Computed values

A Zn atom (bonded to 4 O; 3.80 Å from the defect) at an O vacancy holding one H (charge -1; as H on metal; the missing O was bonded to 4 In; nearest metals In at 1.5 Å, In at 2.1 Å, In at 2.2 Å, In at 2.5 Å and Zn at 3.7 Å) in a-In–Ga–Zn–O with cation ratio In:Ga:Zn = 5:1:6 was studied in LAK on r2SCAN geometries (remark: such values missed their lab check; a learned potential made the glass; it may ionize in a larger cell; metals trap two of the electrons, and in HSE06 such forms are almost never as stable as charge +1), where its ⁶⁷Zn quadrupole coupling constant (C_Q) equals 13.9 MHz.
vacancy-compensated Ba-doped Pca2₁ Hf₀.₅Zr₀.₅O₂, Ba on 3.12% of cation sites and vacancies on 1.56% of O sites ((111) film, +3% biaxial strain, Zr₁₆Hf₁₅BaO₆₃ SQS cell, homogeneous polarization switching via Pbcm with O crossing the cation planes) was studied in DFT-LDA (remark: not checked against measurements), where its ferroelectric switching barrier equals 162.2 meV per formula unit, its energy difference between the reversed and initial states at fixed dopant positions equals 2.4 meV per formula unit and its Ps along c (ΔP/2) equals 70.4 μC/cm².
Within PBE0-D3(BJ)//ωB97X-D3(BJ), the gas-phase abstraction by NH₂ from Al(CH₃CH(CH₃)O)(CH₃)₂, giving Al(CH₃CH(CH₂)O)(CH₃)₂ + NH₃ is found to have a ΔrH(298 K) of -20.5 kJ mol⁻¹.
An ordered alloy with silicon at a site fraction x = 1/8 on the gallium sublattice of GaAs [F-43m, #216] (neutral Ga₇SiAs₈ supercell, space group F-43m, (111)[11-2] shear, all other stress components relaxed) was studied in DFT (PBEsol), where its true shear stress at a shear strain of 42% equals 3.96 GPa.